First-principles data

Compound  Symmetry  Case  Functional  Result
RuPt2NiAl4  I4/mmm  -  WC  DOS near E_F (about ±0.4 eV) 0.347 states/eV per atom
VTi₂Hf₂N₅  No. 166  neutral vacancy on the titanium sublattice, 40-atom cell  r²SCAN  DOS near E_F (about ±0.4 eV) 0.384 states/eV per atom
CdSb₂  No. 164  -  HSE06  DOS near E_F (about ±0.2 eV) 0.345 states/eV per atom
OsCoF₆ (11-20) surface  No. 148  5.2 Å film  HSE06  maximum spin magnetic moment on a single atom 2.613 Bohr magnetons
CrIr  P4/mmm  (101) surface, 8.6 Å film  HSE06  calculated E_gap 0.00 eV
CdSn2O2Br2  C2/m  sheet, 1 layer  HSE06  electron affinity (EA) 3.05 eV
ordered Sn₀.₂₅Si₀.₂₅Ge₀.₅  No. 26  -  LDA  calculated HOMO-LUMO gap 0.022 eV
IrCuS₂ (100) surface  No. 10  11.8 Å film  HSE06  mean nearest-neighbour distance 2.317 Å; film thickness measured between the outermost atomic centers 10.97 Å; min. internuclear distance 2.195 Å
Zn₃Si₃WO₁₂  No. 146  gallium replacing zinc, 1 in 6  HSE06  ΔE_sub 0.94 eV
Ba3SnN  P63/mmc  (11-20) surface, 7.6 Å film  PET-OMAD-S (machine-learned potential)  γ_surf 0.29 J m-2
Mn₃Ti₂Si (10-10) surface  No. 194  4.1 Å film  PBEsol  work function φ 4.15 eV
Hg₂MgSTe₂  No. 8  phosphorus replacing tellurium (next to 3 Hg and 1 Mg), 1 in 12  HSE06  calculated largest gap near E_F 0.784 eV; calculated HOMO-LUMO gap 0.000 eV